DFT results

[LDA] SnZrS₄, nanosheet, uniaxial strain of +0.8% in the sheet plane, transverse to the shortest primitive vector: theoretical band gap Eg = 0.2 eV
[PET-MAD-S 1.6 (machine-learned potential)] HgZnSSe in P3m1: min. optical phonon freq. at Γ (imag. as negative) = 18.01 1/cm
[bond-order (force field)] zinc-blende ZnTe, +1% (001) biaxial strain: strain energy = 1.078 meV per atom, average of the two in-plane principal stresses (tension taken as positive) = 0.622 GPa
[HSE06@PBE] Zn₃Cd₃S₄Se₂ in P3m1, -2% (0001) biaxial strain: theoretical band gap Eg = 1.4 eV
[PBEsol] MoW₂Si₆ in C222, -3% (010) biaxial strain, out-of-plane dimension fixed: min. optical phonon freq. at Γ (imag. as negative) = 165.9 1/cm
[PBEsol] TaVO₄ in I4₁md, -2% (001) biaxial strain: theoretical band gap Eg = 0.0 eV
[PBE] Ta₂AgKO₆ in R32 (remark: doubtful): electron band mass = 0.45 mₑ
[rev-vdW-DF2] TiTaSi₂ in Pmc2₁ (remark: doubtful): DOS at EF = 0.465 states/eV per atom
[GFN1-xTB (tight binding)] Ni₆CoIrSi₈ in Pm (remark: doubtful: it relaxed to a cell whose proportions differ from the given one's by over 8%): mean atomic volume = 14 Å³/atom
[PBE] BaCaV2O6 in P4/mmm, no spin: a = 3.889 Å, unit-cell edge length c = 7.758 Å, density ρ = 5.309 g/cm^3, average distance from each atom to its closest neighbor = 2.079 Å
[revTPSS] Ti₂ZrHfSe₈ in Cmm2 (remark: doubtful: it includes the strain energy of another functional's geometry): ΔHf = -1.1 eV atom⁻¹
[PBEsol] NbTaAsP in Imm2, +2.4% (001) biaxial strain (remark: doubtful): Fermi-surface average of vF = 3.190 10⁵ m/s